Calculated properties

At the r²SCAN+rVV10 level, orthorhombic BaYAuTe$_3$ in Cmcm shows a hole effective mass along a of 0.18 m0, a hole eff. mass (c direction) of 0.70 m0 and a hole effective mass along b of 0.87 m0.
According to r²SCAN+rVV10, monoclinic C$_{16}$H$_{16}$N$_2$ in Cc has an effective hole mass along a direction tilted 2° from the normal to the b–c plane of 2.7 m0 and a hole effective mass along b of 50 m0.
According to r²SCAN+U, orthorhombic Mg$_{14}$ZnCrO$_{16}$ in Pmmm has a hole effective mass along a of 3.0 m0 and a hole eff. mass (c direction) of 44 m0.
At the r²SCAN+rVV10 level, La2ThSe5 in Pnma shows a hole eff. mass (c direction) of 0.60 m0, a hole effective mass along a of 0.71 m0 and a hole effective mass along b of 0.85 m0.
According to DFT-r2SCAN, monoclinic Na$_2$LiBiMg$_2$O$_6$ in C2/m has a hole effective mass m$_h$* at 13° from the (001) normal of 2.6 m0, a hole eff. mass (13° from a) of 5.9 m0 and a hole effective mass along b of 11 m0.
At the r²SCAN+U+rVV10 level, triclinic Co(AsF$_6$)$_2$ in P$\bar{1}$ shows a hole effective mass along a of 17 m0.
At the DFT-r2SCAN level, monoclinic Eu$_5$Ru$_2$O$_{12}$ in C2/m shows a hole eff. mass (c direction) of 1.6 m0 and a hole effective mass along b of 11 m0.
At the DFT-r2SCAN level, tetragonal SrCaMg$_{30}$O$_{32}$ in P4/mmm shows a hole eff. mass (ab plane) of 2.7 m0 and a hole eff. mass (c direction) of 2.9 m0.
At the DFT-r2SCAN level, rhombohedral Li$_2$Mg$_3$GeSi in R3m shows a hole eff. mass (ab plane) of 0.26 m0 and a hole eff. mass (c direction) of 0.85 m0.
According to r²SCAN+U+rVV10, CoClF2 in P-1 has a hole effective mass along a of 1.3 m0 and a hole effective mass along b of 11 m0.
According to r²SCAN+rVV10, monoclinic MnSb$_2$Te$_4$ in C2/m has a hole effective mass along b of 0.41 m0, a hole eff. mass (5° from a) of 0.93 m0 and a hole effective mass m$_h$* at 5° from the (001) normal of 3.3 m0.
According to r²SCAN+rVV10, CaEuBr4 in P2/m has a hole effective mass along b of 9.8 m0.
According to r²SCAN+rVV10, FrBCl4 in Pmn21 has a hole effective mass along a of 2.5 m0, a hole eff. mass (c direction) of 7.9 m0 and a hole effective mass along b of 12 m0.
At the r²SCAN+U level, triclinic TiTaV$_2$O$_6$ in P1 shows an effective hole mass along a direction tilted 18° from the normal to the b–c plane of 2.9 m0, a hole mass m$_h$ at 16° off the b-axis of 7.6 m0 and a hole effective mass m$_h$* at 10° from [001] of 14 m0.
According to DFT-r2SCAN, orthorhombic Ba$_2$Sc$_2$O$_5$ in Pnma has a hole effective mass along a of 0.62 m0, a hole eff. mass (c direction) of 1.4 m0 and a hole effective mass along b of 42 m0.
At the r²SCAN+U level, beta-NaVO(PO$_4$) shows a hole effective mass along b of 7.7 m0 and a hole eff. mass (c direction) of 39 m0.
According to r²SCAN+U, FeTi2(PO4)3 in R-3c has a hole eff. mass (ab plane) of 12 m0 and a hole eff. mass (c direction) of 15 m0.
At the r²SCAN+rVV10 level, rhombohedral MgHg$_3$Cl$_8$ in R$\bar{3}$m shows a hole eff. mass (ab plane) of 2.3 m0 and a hole eff. mass (c direction) of 2.3 m0.
According to DFT-r2SCAN, tetragonal RbLiOsO$_4$ in I$\bar{4}$ has a hole eff. mass (ab plane) of 17 m0.
At the DFT-r2SCAN level, monoclinic AgRhF$_5$ in C2/c shows an effective hole mass along a direction tilted 4° from the normal to the b–c plane of 0.51 m0, a hole effective mass along b of 4.3 m0 and a hole effective mass m$_h$* at 4° from [001] of 7.0 m0.
According to DFT-r2SCAN, orthorhombic MgZnS$_2$ in Pmc2$_1$ has a hole effective mass along a of 1.5 m0, a hole eff. mass (c direction) of 1.6 m0 and a hole effective mass along b of 2.0 m0.
According to r²SCAN+rVV10, hexagonal Ba$_2$Cd$_2$As$_2$O in P6$_3$/mmc has a hole eff. mass (ab plane) of 0.29 m0 and a hole eff. mass (c direction) of 1.7 m0.
At the r²SCAN+U level, monoclinic Y$_2$MnCrO$_6$ in P2$_1$/c shows a hole effective mass along b of 1.7 m0 and a hole effective mass along a of 2.2 m0.
According to DFT-r2SCAN, tetragonal Rb$_2$SrRu$_2$O$_7$ in I4/mmm has a hole eff. mass (ab plane) of 2.2 m0.